Computed values

gas-phase reaction of the rhodium amidinate complex Rh(Me-amd)(CO)2 with CH3 to form Rh(CH3NC(CH3)NCH2)(CO)2 and CH4, Me-amd: N,N'-dimethylacetamidinate by ωB97M-V//ωB97X-D3(BJ) → κ_Eck at 100 °C for the highest-lying TS 5.1, κ_Eck at 200 °C for the highest-lying TS 2.7, κ_Eck at 300 °C for the highest-lying TS 1.9, κ_Eck at 400 °C for the highest-lying TS 1.6
gas-phase reaction Ru(NH2)F4 + NH3 → Ru(NH2)2F3 + HF by ωB97M-V//ωB97X-D3(BJ) → κ_Eck at 100 °C for the highest-lying TS 1, κ_Eck at 200 °C for the highest-lying TS 1, κ_Eck at 300 °C for the highest-lying TS 1, κ_Eck at 400 °C for the highest-lying TS 1
gas-phase reaction Ta(NH2)Br4 + NH3 → Ta(NH2)2Br3 + HBr by ωB97M-V//ωB97X-D3(BJ) → κ_Eck at 100 °C for the highest-lying TS 1, κ_Eck at 200 °C for the highest-lying TS 1, κ_Eck at 300 °C for the highest-lying TS 1, κ_Eck at 400 °C for the highest-lying TS 1
the gas-phase protolysis SiCl(CH3)3 + PH3 → CH3Si(CH3)2PH2 + HCl by ωB97M-V//ωB97X-D3(BJ) → κ_Eck at 100 °C for the highest-lying TS 1.3, κ_Eck at 200 °C for the highest-lying TS 1.2, κ_Eck at 300 °C for the highest-lying TS 1.1, κ_Eck at 400 °C for the highest-lying TS 1.1
the gas-phase abstraction SiCl(CH3)3 + Cl → SiCl(CH2)(CH3)2 + HCl by ωB97M-V//ωB97X-D3(BJ) → κ_Eck at 100 °C for the highest-lying TS 1, κ_Eck at 200 °C for the highest-lying TS 1, κ_Eck at 300 °C for the highest-lying TS 1, κ_Eck at 400 °C for the highest-lying TS 1
gas-phase protolysis Sc(Me-amd)3 + CH3OH → Sc(Me-amd)2(CH3O) + HMe-amd, HMe-amd: N,N'-dimethylacetamidine, Me-amd: N,N'-dimethylacetamidinate by ωB97M-V//ωB97X-D3(BJ) → κ_Eck at 100 °C for the highest-lying TS 1, κ_Eck at 200 °C for the highest-lying TS 1, κ_Eck at 300 °C for the highest-lying TS 1, κ_Eck at 400 °C for the highest-lying TS 1
the gas-phase abstraction Al(CH3)2Cl + Br → Al(CH2)(CH3)Cl + HBr by ωB97M-V//ωB97X-D3(BJ) → κ_Eck at 100 °C for the highest-lying TS 1, κ_Eck at 200 °C for the highest-lying TS 1, κ_Eck at 300 °C for the highest-lying TS 1, κ_Eck at 400 °C for the highest-lying TS 1
the gas-phase ligand exchange WH2Cl4 + SiH4 → WH3Cl3 + SiH3Cl by ωB97M-V//ωB97X-D3(BJ) → κ_Eck at 100 °C for the highest-lying TS 1, κ_Eck at 200 °C for the highest-lying TS 1, κ_Eck at 300 °C for the highest-lying TS 1, κ_Eck at 400 °C for the highest-lying TS 1
gas-phase reaction WCl2F4 + HCl → WCl3F3 + HF by ωB97M-V//ωB97X-D3(BJ) → κ_Eck at 100 °C for the highest-lying TS 1.2, κ_Eck at 200 °C for the highest-lying TS 1.1, κ_Eck at 300 °C for the highest-lying TS 1.1, κ_Eck at 400 °C for the highest-lying TS 1
the gas-phase reaction Hf(MeCp)2(CH3)2 + SiF(OH)(OSiH3)2 → Hf(OSiF(OSiH3)2)(MeCp)(CH3)2 + MeCpH, second reactant: a molecular model of a silanol beside a fluoride; surface modeled: silica; MeCpH: 1-methylcyclopentadiene by ωB97M-V//ωB97X-D3(BJ) → κ_Eck at 100 °C for the highest-lying TS 2.9, κ_Eck at 200 °C for the highest-lying TS 1.9, κ_Eck at 300 °C for the highest-lying TS 1.5, κ_Eck at 400 °C for the highest-lying TS 1.4
gas-phase protolysis Pt(MeCp)(CH3)3 + PH3 → Pt(MeCp)(CH3)2(PH2) + CH4 by ωB97M-V//ωB97X-D3(BJ) → κ_Eck at 100 °C for the highest-lying TS 2.1, κ_Eck at 200 °C for the highest-lying TS 1.6, κ_Eck at 300 °C for the highest-lying TS 1.3, κ_Eck at 400 °C for the highest-lying TS 1.2
gas-phase exchange SiHCl3 + Si(CH3)3(N(CH3)2) = SiHCl2N(CH3)2 + SiCl(CH3)3 by ωB97M-V//ωB97X-D3(BJ) → κ_Eck at 100 °C for the highest-lying TS 1, κ_Eck at 200 °C for the highest-lying TS 1, κ_Eck at 300 °C for the highest-lying TS 1, κ_Eck at 400 °C for the highest-lying TS 1
gas-phase oxidative addition Rh(C2H4)2(acac) + N2H4 → Rh(C2H4)2(acac)(NH2)2, acac: acetylacetonate by ωB97M-V//ωB97X-D3(BJ) (remark: spin-contaminated) → κ_Eck at 100 °C for the highest-lying TS 1.3, κ_Eck at 200 °C for the highest-lying TS 1.2, κ_Eck at 300 °C for the highest-lying TS 1.1, κ_Eck at 400 °C for the highest-lying TS 1.1
gas-phase ligand exchange W((CH3)3CN)2(N(CH3)2)2 + SiH2Cl2 → W((CH3)3CN)2(N(CH3)2)Cl + SiH2ClN(CH3)2 by ωB97M-V//ωB97X-D3(BJ) → κ_Eck at 100 °C for the highest-lying TS 1, κ_Eck at 200 °C for the highest-lying TS 1, κ_Eck at 300 °C for the highest-lying TS 1, κ_Eck at 400 °C for the highest-lying TS 1